{"formula": "gaseous TiCl2I⁺", "case": "singlet, cation of: dichloroiodotitanium", "xc": "ωB97X-D3(BJ)", "zero-point vibrational energy (ZPVE) [eV]": 0.110}
{"formula": "the reaction CH3CN* → CH2CN* + H* on Si-terminated CoSi2(111)", "xc": "rev-vdW-DF2", "d(C–H) at the transition state for the bond being cleaved [Å]": 1.90, "magnitude of the TS imaginary frequency with the slab atoms held fixed [1/cm]": 635, "transition-state net Bader charge of the adsorbate [e]": -1.88, "ZPE correction to Ea,fwd [eV]": -0.18}
{"formula": "dissociation of adsorbed SiH into adsorbed H and Si on Mo(110) with 7.1 preadsorbed SiCl per nm²", "case": "cell cross-section 1.12 nm^2", "xc": "RPBE//rev-vdW-DF2", "remark": "the barrier may be far too high, as the top wasn't joined to the reactant; no saddle, as the path falls straight to the products", "ΔE_max of the proposed path vs. adsorbed reactant [eV]": 1.85, "energy at the proposed path's maximum minus that of the non-interacting adsorbed products [eV]": 1.07}
{"formula": "clean Si(001)-2×1, strained by −1.5% in its plane", "case": "reaction As (second layer) + Si (top layer) → As (top layer) + Si (second layer) (direct exchange between the top two layers; the two bonded atoms swap places directly, with no adatom or vacancy to help), 2.29 nm² cell", "xc": "transition-state theory on rev-vdW-DF2//r2SCAN+rVV10", "remark": "not checked against measurements", "lg(k/s⁻¹) at 400 °C": 6.7, "lg(k/s⁻¹) at 600 °C": 8.2, "lg(k/s⁻¹) at 800 °C": 9.2, "lg(k/s⁻¹) at 1000 °C": 9.8}
{"formula": "beta-SiC", "case": "Pt_Si", "xc": "DD-RSH-CAM", "Pt–C nearest-neighbour bond length for charge -1 [Å]": 2.07, "displacement of Pt from the lattice site in charge state -1 [Å]": 0.01}
{"formula": "amorphous InGaZnO4 of low density (5.53 g/cm³)", "case": "In atom (bonded to 6 O; 2.89 Å from the defect) at an O vacancy holding one H (charge +1; as H on metal; the missing O was bonded to 2 In, 1 Ga and 1 Zn; nearest metals Ga at 1.7 Å, Zn at 2.0 Å, In at 2.6 Å, In at 2.9 Å and Ga at 3.2 Å)", "xc": "LAK on r2SCAN geometries", "remark": "such values missed their lab check, which had only other elements; a learned potential made the glass; the sign means little, as η is near 1", "C_Q(¹¹⁵In) [MHz]": 187}
{"formula": "polar orthorhombic (Pca21) Hf0.5Zr0.5O2 with Zn on 3.12% of the cation sites and compensating vacancies on 1.56% of the O sites", "case": "(111) film at -2% biaxial strain, one quasi-random Zr16Hf15ZnO63 cell, single domain, axis 1 the long one and 3 along the polarization as counted from fluorite", "xc": "PBEsol", "remark": "not checked against measurements", "stiffness tensor element c44 [GPa]": 81, "stiffness tensor element c55 [GPa]": 86, "stiffness tensor element c66 [GPa]": 121}
{"formula": "alpha-Al₂O₃", "sg": "R3̄c", "case": "Cu_Al, lowest-energy structure taken separately for each charge", "xc": "HSE06", "remark": "not checked against measurements", "relaxation volume ΔV_rel of the -2 charge state, Fermi energy at the valence band edge [Å³]": 9.5, "Ω_rel for q = -2 with EF at the conduction-band minimum [Å³]": -6.9, "strain derivative of the defect formation energy, dE_f/dε, for biaxial tension in the (001) plane, q = -2, EF at the VBM [meV/%]": -433, "rate of change of formation energy with axial tensile strain, stress applied along [100] only, charge -2, electron chemical potential at the valence band maximum [meV/%]": -152}
{"formula": "clean C54 TiSi₂(001) surface", "case": "N atom (in C8H24N4Ta; bonded to 2 C and Ta; N-C 1.44 to 1.45 Å, N-Ta 2.03 Å) of reacted Ta(NMe2)5 (split into C8H24N4Ta (on Si and Ti) and C2H6N (on Ti)), surface coverage 0.64 nm⁻²", "xc": "r2SCAN ΔSCF on r2SCAN+rVV10 geometries", "remark": "its lab check passed, but had no case like this; the thin slab distorts; the surface is metastable, as it has a lower form; other products may be lower", "binding energy Eb of the nitrogen 1s level with respect to the Fermi energy after calibration to one experimental line [eV]": 398.07}
{"formula": "(100) HfF₄ with one additional HfF₄ unit", "case": "reaction Hf(Me2amd)* + 3 F* → HfF3(Me2amd)(g) (Me2amd = N,N'-dimethylacetamidinate) at the added Hf atom (originally bonded to 6 F), 1.52 nm^2 surface supercell", "xc": "RPBE//r2SCAN+rVV10", "remark": "not checked against measurements", "energy to desorb the etch product [eV]": 0.10}
{"formula": "bixbyite In₂O₃", "sg": "Ia3̄", "case": "V_In-Ga_In associate, charge 0, spin 1/2, on the In site with 6 O at a mean 2.19 Å and the In site with 6 O at a mean 2.19 Å, about C1 symmetry, nucleus: In with 6 O at 2.13 to 2.45 Å, 2.45 Å from the atom with the most spin", "xc": "DD-PBE0 on HSE06 geometries", "¹¹⁵In nuclear quadrupole coupling constant [MHz]": 228, "N↑ − N↓ in the atom's Voronoi cell [electrons]": -0.001}
{"formula": "the gas-phase dissociative ionization e⁻ + MeCp → C5H4 (SMILES [C]1C=CC=C1) + CH3⁺ + 2 e⁻", "case": "parent molecule: methylcyclopentadienyl radical", "xc": "B2GP-PLYP-D3(BJ)//ωB97X-D3(BJ)", "remark": "not checked against measurements", "thermochemical threshold at 0 K [eV]": 14.23}
{"formula": "the third transition state in the aqueous cleavage of the Ge-Ge bond of Ge(GeH3)2F-GeH3 (a cluster model of germanium) by HF2⁻", "case": "3 further explicit waters, etchant at 1 mol/L, associative path; at this point: H transfer", "xc": "B3LYP-D4/C-PCM", "germanium–germanium separation along the bond to the leaving group [Å]": 4.098, "abs(ν_imag) [1/cm]": 572}
{"formula": "polar orthorhombic (Pca21) Hf0.5Zr0.5O2 with Y on 6.25% of the cation sites, Ce on 3.12% of the cation sites and compensating vacancies on 1.56% of the O sites", "case": "stress-free, one quasi-random Zr15Hf14Y2CeO63 cell, lowest unconstrained path found for polarization reversal in 32 formula units", "xc": "HSE06 on r2SCAN+rVV10 geometries", "remark": "not checked against measurements", "energy barrier to polarisation reversal, ΔEb [meV per formula unit]": 33.3}
{"formula": "gas-phase ion-pair formation e⁻ + GeMeBr2 → GeBr2⁻ + CH3⁺ + e⁻", "xc": "ωB97M-V//ωB97X-D3(BJ)", "remark": "not checked against measurements", "thermochemical threshold at 0 K [eV]": 9.40}
{"formula": "the reactant complex of the gas-phase reaction WCl5 + HOSiH2OSiH2OH → W(OSiH2OSiH2OH)Cl4 + HCl", "case": "doublet; path: proton relay through the neighboring OH; second reactant: a molecular model of a pair of neighbouring silanols; surface modeled: silica", "xc": "ωB97X-D3(BJ)", "W–O separation for the bond created by the reaction [Å]": 2.15, "MBO of the W–O bond that forms in the reaction": 0.42, "H–Cl separation for the bond created by the reaction [Å]": 3.75, "MBO of the H–Cl bond that forms in the reaction": 0.00, "H–O separation for the bond created by the reaction [Å]": 1.74, "MBO of the H–O bond that forms in the reaction": 0.07}
{"formula": "coincidence interface of Ru(0001) with two sheets of graphene", "case": "13:16 interface supercell, layers twisted by 13.9°, graphene lattice strained -1% and -1%", "xc": "r2SCAN+rVV10", "remark": "the same calculation in r2SCAN missed its lab check; an idealized interface; a lower structure may exist", "work of adhesion [J m-2]": 0.72}
{"formula": "Si(001) with an overlayer of SiO₂ (model 3)", "case": "Si atom (bonded to 1 F at 1.58 Å and 3 O at 1.60 to 1.62 Å; bonded to the added F; 3.6 Å into the amorphous SiO2 from the interface) at a Si dangling bond (backed by three O) with added F (charge 0; 3.9 Å into the amorphous SiO2 from the interface) in a stack", "xc": "PBEsol ΔSCF on HSE06 geometries", "remark": "atoms' shifts narrowly missed their lab check; one small model of the interface; the frozen core made Si's shifts 12% too large in test molecules", "Si 2p BE shift vs. the same atom without the defect [eV]": 0.82, "contribution of initial-state effects to the silicon 2p XPS shift compared with the same atom without the defect [eV]": 0.63, "screening part of the defect-induced Si 2p core-level shift (same atom, with vs. without the defect) [eV]": 0.19}
{"formula": "gas-phase DEA reaction MoH₂F + e⁻ → MoH₂ + F⁻", "xc": "r2SCAN-D4//ωB97X-D3(BJ)", "remark": "not checked against measurements", "thermochemical threshold at 0 K [eV]": 1.96}
{"formula": "bare W(110) slab", "case": "reaction WCl5 → WCl4* + Cl* at a full inhibitor layer of bis(dimethylamino)dimethylsilane (bound by SiMe2(NMe2)2 → SiC4H12N* + C2H6N*; 1.3 per nm²), supercell area 1.48 nm², p_gas = 10 Pa", "xc": "transition-state theory on rev-vdW-DF2//r2SCAN+rVV10", "remark": "not checked against measurements; from a constrained structure, not a true saddle; the rate leaves out the wait in a deeper state, so may be far too fast; the top may be a constrained point on the way into the layer; with estimated vibrations", "log10(k_rev/s⁻¹) at 400 °C": -5.8, "log10 of the reactive uptake coefficient at 400 °C": 0.0}
{"formula": "Si(001)-(2×1) surface terminated with hydrogen except at the reaction site", "case": "band of the Ge-Si stretch of SiH3 bonded to Ge (mixed with the motion of the slab's own bonds; one mode per cell) at the reacting site after the step SiH3Cl(g) → SiH3* + Cl* (at neighbouring atoms of two dimers in one row (bare Ge and bare Ge)), supercell cross-section 2.4 nm²", "xc": "r2SCAN+rVV10", "remark": "the product may have lower forms", "average length of the bonds undergoing the stretching vibration [Å]": 2.377, "Cartesian interatomic force constant along the bond [eV/Å²]": 8.5}
{"formula": "the reaction Ru(acac)3(g) + 24 N2O(g) → Ru(s) + 15 CO2(g) + 21/2 H2(g) + 24 N2(g)", "case": "acac: acetylacetonate", "xc": "ωB97M(2) with measured sublimation enthalpies", "remark": "the same calculation in ωB97M-V missed its lab check", "heat of reaction at 298 K (ΔH) [eV]": -70.28}
{"formula": "rearranged F-containing amorphous SiO₂ after adsorption of 0.7 HF/nm²", "case": "1.45 nm^2 surface supercell", "xc": "r2SCAN+rVV10", "remark": "a rebuilt layer, which a real surface needn't reach; from a provisional projection; one patch of a glass that a learned potential made", "bond-averaged F-Si ICOHP for added F atoms with Si coordination number 1 [eV]": -9.19, "avg. F-Si bond order from ICOBI, added F on 1 Si": 0.69}
{"formula": "NbAs", "sg": "I4₁md", "case": "isolated 1.18 nm thick (001) slab, thickness: 8 atomic layers, termination: asymmetric (Nb on top), adsorbate: H (ordered, top side only), coverage: 8.3 atoms/nm²", "xc": "PBEsol on rescaled r2SCAN geometries", "remark": "not checked against measurements", "[E(slab + n H) − E(slab) − (n/2) E(H₂)]/n without ZPE [eV]": -0.90}